Simulation summary

DFT-LDA predicts that As substituting for Sn in ilmenite-type SnZnO3 (space group #148) (1 in 8) (remark: doubtful: it includes the strain energy of another functional's geometry) has a ΔE_sub of 2.27 eV.
HSE gives Te substituting for S (next to 1 Cu, 1 Mn and 2 Zr) in orthorhombic ZrMnCuS4 (space group #74) (1 in 16) (remark: doubtful: it includes the strain energy of another functional's geometry) a ΔE_sub of 1.03 eV.
optB88-vdW predicts that the (110) surface of Pd4SiP (space group I41/amd) (6.0 Å film) (remark: doubtful: it includes the strain energy of another functional's geometry) has an E_surf of 1.18 J/m^2.
SCAN+rVV10 predicts that a two-dimensional structure of monoclinic TeSe2 (space group #5) (5 layers) has a cleavage energy of 0.36 J/m^2.
HSE predicts that the (100) facet of tetragonal AlZn2Ti5 (space group #139) (5.9 Å film) has an electronic DOS in a window of about ±0.2 eV centered on the Fermi energy of 0.744 states/eV per atom.
PBEsol+DMFT predicts that Al substituting for Fe (next to 3 Fe and 5 Si) in trigonal Fe2Si (space group #164) (1 in 24) has a maximum long-time d-shell magnetic moment in the paramagnetic phase of 2.314 Bohr magnetons and a max. instantaneous d moment of 2.582 Bohr magnetons.
r2SCAN+rVV10 gives the (110) surface of HfPdAgIn (space group F-43m) (7.0 Å film) an E_surf of 1.65 J/m^2.
WC predicts that a neutral Cd vacancy defect (site 2 of 2) in monoclinic ZnCdMg2O4 (space group #6) (32-atom cell) has a net spin magnetic moment per cell of 1.997 Bohr magnetons and a largest local magnetic moment (spin contribution) of 0.501 Bohr magnetons.
GGA-PBEsol predicts that Ba2Ti2PN3 (space group Imma) (remark: doubtful: the cell and its end members may not have kept one structure) has an energy of mixing ΔE_mix (reference states: BaTiN2 and BaTiP2, both in space group P4/nmm) of 93.81 meV/atom.
GGA-PBEsol gives the (001) facet of tetragonal YC2 (15.4 Å film) an electronic DOS in a window of about ±0.2 eV centered on the Fermi energy of 0.303 states/eV per atom.
r²SCAN predicts that the (010) facet of orthorhombic PtCoLa2Ge4 (space group #38) (4.3 Å film) has a WF of 3.31 eV.
N12 predicts that tetragonal Pd2CeSi2 (space group #139) has a calculated bandgap of 0.00 eV. As measured, Pd2CeSi2 (I4/mmm) has a band gap of 0 eV (a metal, no gap).
SevenNet-0 (machine-learned potential) predicts that trigonal CrTaN (space group #157) has an E_f of -0.67 eV atom⁻¹.
HSEsol gives a neutral Ag-on-Se antisite in AgGaSe2 (space group P-4m2) (32-atom cell) (remark: doubtful) a net spin magnetic moment per cell of 0.250 Bohr magnetons and a largest local magnetic moment (spin contribution) of 0.033 Bohr magnetons.
HSE gives a neutral Ge interstitial in SrCuGe (space group P4/nmm) (24-atom cell) an electronic DOS in a window of about ±0.4 eV centered on the Fermi energy of 0.318 states/eV per atom.
mBEEF gives the (10-10) facet of hexagonal Cd3SSeTe (space group #186) (11.3 Å film) an ionization potential (IP) of 5.59 eV.
HSE gives tetragonal Al4ZnCu3La2 (space group #115) an electronic DOS in a window of about ±0.4 eV centered on the Fermi energy of 0.460 states/eV per atom.
r2SCAN+D3(BJ)+SOC gives a sheet of In2Ga4Te5Se (space group Cm) (2 layers) (remark: doubtful) an E_vac − E_CBM of 3.56 eV.
MS-B86bl gives Ge substituting for C (2-fold site) in monoclinic CsC2N5 (space group #15) (1 in 8) (remark: doubtful: it includes the strain energy of another functional's geometry) a ΔE_sub of 3.36 eV.
r²SCAN predicts that a neutral Li vacancy defect in hexagonal BaLiP (space group #187) (54-atom cell) (remark: doubtful: the moment doesn't fit the electron count, so bands are partly filled on this k-mesh) has a net spin magnetic moment per cell of 0.750 Bohr magnetons and a largest local magnetic moment (spin contribution) of 0.095 Bohr magnetons.
HSE gives Nb substituting for Ta in tetragonal Pd3Ta2 (space group #139) (1 in 10) a ΔE_sub of -0.04 eV.
HSE12s gives a neutral Ir vacancy defect (site 1 of 3) in cubic Ir7Fe (space group #225) (32-atom cell) (remark: doubtful) a net spin magnetic moment per cell of 0.657 Bohr magnetons.
EV93 gives a neutral P vacancy defect (next to 4 Al) in orthorhombic Al3GaP4 (space group #38) (32-atom cell) a net spin magnetic moment per cell of 0.993 Bohr magnetons and a largest local magnetic moment (spin contribution) of 0.071 Bohr magnetons.
GGA-PBEsol predicts that a neutral Cr vacancy defect in tetragonal GaZnCr4S8 (space group #119) (28-atom cell) has an electronic DOS in a window of about ±0.4 eV centered on the Fermi energy of 0.191 states/eV per atom, a DOS spin polarization near EF of 68.86 %, a net spin magnetic moment per cell of 19.64 Bohr magnetons and a largest local magnetic moment (spin contribution) of 2.716 Bohr magnetons.
r2SCAN+rVV10 predicts that the (10-10) facet of hexagonal AlNiPdHf (space group #186) (10.8 Å film) has a WF of 3.94 eV.
r2SCAN+D3(BJ) predicts that a two-dimensional structure of monoclinic Sn5CdO6 (space group #6) (1 layer) has an E_f of -1.22 eV atom⁻¹.
r²SCAN predicts that Cd substituting for W in tetragonal WBaO4 (1 in 8) has a net spin magnetic moment per cell of 4 Bohr magnetons and a largest local magnetic moment (spin contribution) of 0.860 Bohr magnetons.
HSE predicts that a two-dimensional structure of ScSb3Se4Te2 (remark: doubtful) has an E_vac − E_CBM of 4.65 eV.
GGA-PBEsol predicts that TaRu5 (space group P-62m) has an electronic DOS in a window of about ±0.2 eV centered on the Fermi energy of 1.032 states/eV per atom.
r2SCAN+SOC gives a neutral In vacancy defect (next to 3 S and 3 Te) in trigonal In2GeSTe2 (space group #156) (24-atom cell) an electronic DOS in a window of about ±0.4 eV centered on the Fermi energy of 0.246 states/eV per atom.
GGA-PBEsol gives a Be substitutional in tetragonal Al (space group #139) (1 in 36) a ΔE_sub of 0.70 eV.
r2SCAN+D3(BJ)-ATM gives the (10-10) facet of hexagonal CuMgCa (space group #189) (13.0 Å film) (remark: doubtful) an electronic DOS in a window of about ±0.2 eV centered on the Fermi energy of 0.609 states/eV per atom.